Simulation summary

PbB<sub>2</sub>SnO<sub>6</sub> [R-3], +1% [0001] uniaxial strain; PET-OMAD-S (machine-learned potential); E(ε) − E(0): 0.245 meV atom⁻¹; applied uniaxial stress (σ > 0 for tension): 0.691 GPa
L12 Pd<sub>3</sub>V, +1.5% [111] uniaxial strain; HSE06 (remark: not the ground state; doubtful); E(ε) − E(0): 2.406 meV atom⁻¹; applied uniaxial stress (σ > 0 for tension): 3.343 GPa
AlCuTe<sub>2</sub> [I-42d], -2.4% (001) biaxial strain; PET-OMat-S (machine-learned potential); E(ε) − E(0): 6.184 meV atom⁻¹; mean biaxial stress (tension positive): -1.522 GPa
ordered AlP<sub>0.5</sub>Sb<sub>0.5</sub> [P-4m2], -2% (110) biaxial strain; MACE-MPA-0 (machine-learned potential); E(ε) − E(0): 6.462 meV atom⁻¹; mean biaxial stress (tension positive): -2.112 GPa
Co2NiGe2 [R3m], -1.6% uniaxial strain along [11-20]; SevenNet-l3i5 (machine-learned potential); E(ε) − E(0): 0.644 meV atom⁻¹; applied uniaxial stress (σ > 0 for tension): -1.047 GPa
K2NiF4-type SnBa<sub>2</sub>O<sub>4</sub>, +0.8% (001) biaxial strain; rigid-ion Morse (force field); E(ε) − E(0): 1.360 meV atom⁻¹; mean biaxial stress (tension positive): 1.635 GPa
SiS [Cmc2<sub>1</sub>], +3% (010) biaxial strain; r2SCAN+D3(BJ); E(ε) − E(0): 15.62 meV atom⁻¹; mean biaxial stress (tension positive): 3.681 GPa
MgZnSn2As4 [I-4], +1% biaxial strain in the (100) plane; LDA; E(ε) − E(0): 1.189 meV atom⁻¹; mean biaxial stress (tension positive): 0.716 GPa
In [I4/mmm], +2% uniaxial strain along [001], other dimensions held; PBEsol (remark: doubtful: the k-mesh, or the interpolation on it, may be too coarse); E(ε) − E(0): 1.686 meV atom⁻¹; applied uniaxial stress (σ > 0 for tension): 0.910 GPa
Ti<sub>2</sub>Hf<sub>2</sub>O [P4/mmm], +2% [110] uniaxial strain, lateral dimensions fixed; PET-OMAD-S (machine-learned potential); E(ε) − E(0): 4.355 meV atom⁻¹; applied uniaxial stress (σ > 0 for tension): 4.349 GPa
A15 Fe, +2.4% biaxial strain parallel to (001), zero out-of-plane strain; MEAM (force field); E(ε) − E(0): 16.22 meV atom⁻¹; mean biaxial stress (tension positive): 8.480 GPa
alpha-SnWO<sub>4</sub>, +1.5% (001) biaxial strain; r²SCAN; E(ε) − E(0): 3.038 meV atom⁻¹; mean biaxial stress (tension positive): 2.339 GPa
B4P3Sb [Amm2], +1.5% uniaxial strain along [001]; r²SCAN; E(ε) − E(0): 2.509 meV atom⁻¹; applied uniaxial stress (σ > 0 for tension): 4.185 GPa
BiTaNa<sub>2</sub>O<sub>6</sub> [R3], +0.8% (0001) biaxial strain; PET-OMat-S (machine-learned potential); E(ε) − E(0): 1.023 meV atom⁻¹; mean biaxial stress (tension positive): 1.694 GPa
AuLa<sub>2</sub>LiO<sub>2</sub>Te<sub>2</sub> [P-4m2], +1.5% biaxial strain parallel to (001), zero out-of-plane strain; MACE-MPA-0 (machine-learned potential); E(ε) − E(0): 4.517 meV atom⁻¹; mean biaxial stress (tension positive): 2.125 GPa
cubic SrCl<sub>2</sub>, -0.8% [110] uniaxial strain; rev-vdW-DF2; E(ε) − E(0): 0.191 meV atom⁻¹; applied uniaxial stress (σ > 0 for tension): -0.259 GPa
Mg<sub>4</sub>RbP<sub>2</sub>As [P4/mmm], +1.2% [100] uniaxial strain; r²SCAN; E(ε) − E(0): 0.991 meV atom⁻¹; applied uniaxial stress (σ > 0 for tension): 1.052 GPa
TaLi<sub>7</sub>O<sub>6</sub> [R3], +2.4% [0001] uniaxial strain; AM05; E(ε) − E(0): 2.159 meV atom⁻¹; applied uniaxial stress (σ > 0 for tension): 3.247 GPa
2H-SiC [P63mc], +4.5% shear strain between [11-20] and [1-100]; PBEsol+D3(BJ); E(ε) − E(0): 12.93 meV atom⁻¹; shearing stress (τ): 8.951 GPa
B4 ZnO, +1% [1-100] uniaxial strain; PBEsol; E(ε) − E(0): 0.425 meV atom⁻¹; applied uniaxial stress (σ > 0 for tension): 1.166 GPa
hexagonal delafossite CuYO<sub>2</sub>, +1% biaxial strain parallel to (0001), zero out-of-plane strain; r2SCAN+rVV10; E(ε) − E(0): 2.459 meV atom⁻¹; mean biaxial stress (tension positive): 2.543 GPa
PtS [P42/m], +1.5% biaxial strain in the (001) plane; SevenNet-l3i5 (machine-learned potential); E(ε) − E(0): 4.288 meV atom⁻¹; mean biaxial stress (tension positive): 2.547 GPa
Na3In2GaO6 [P-31m], +1% uniaxial strain along [0001]; PBEsol; E(ε) − E(0): 0.781 meV atom⁻¹; applied uniaxial stress (σ > 0 for tension): 2.071 GPa
Al<sub>2</sub>Sr<sub>3</sub>O<sub>6</sub> [I4/mmm], +0.8% (001) biaxial strain; rigid-ion Morse (force field); E(ε) − E(0): 1.372 meV atom⁻¹; mean biaxial stress (tension positive): 2.074 GPa
Rh<sub>2</sub>TiGe<sub>2</sub> [I4/mmm], +3% biaxial strain parallel to (001), zero out-of-plane strain; PET-OMat-S (machine-learned potential); E(ε) − E(0): 24.92 meV atom⁻¹; mean biaxial stress (tension positive): 7.491 GPa
NiRh<sub>3</sub>Ca<sub>2</sub> [R-3m], +1% [1-100] uniaxial strain; PET-OMat-S (machine-learned potential); E(ε) − E(0): 0.762 meV atom⁻¹; applied uniaxial stress (σ > 0 for tension): 1.425 GPa
pyrochlore Ta<sub>2</sub>Ca<sub>2</sub>O<sub>7</sub>, -3% [111] uniaxial strain; r²SCAN; E(ε) − E(0): 10.61 meV atom⁻¹; applied uniaxial stress (σ > 0 for tension): -8.765 GPa
Ti2FeIr2PdAl2 [P-4m2], -1% biaxial strain in the (001) plane; SevenNet-l3i5 (machine-learned potential); E(ε) − E(0): 0.553 meV atom⁻¹; mean biaxial stress (tension positive): -0.555 GPa
Hg<sub>2</sub>CuBS<sub>4</sub> [I-4], +0.75% [100] uniaxial strain; PET-OMat-S (machine-learned potential); E(ε) − E(0): 0.186 meV atom⁻¹; applied uniaxial stress (σ > 0 for tension): 0.376 GPa
beta-Mg<sub>2</sub>Si, +2% (001) biaxial strain; LDA; E(ε) − E(0): 6.737 meV atom⁻¹; mean biaxial stress (tension positive): 2.581 GPa
LiH [R3m], -1.5% (0001) biaxial strain; PBEsol; E(ε) − E(0): 1.284 meV atom⁻¹; mean biaxial stress (tension positive): -1.760 GPa
Al<sub>2</sub>BAs<sub>3</sub> [P3m1], +1% [0001] uniaxial strain; LDA; E(ε) − E(0): 1.026 meV atom⁻¹; applied uniaxial stress (σ > 0 for tension): 1.796 GPa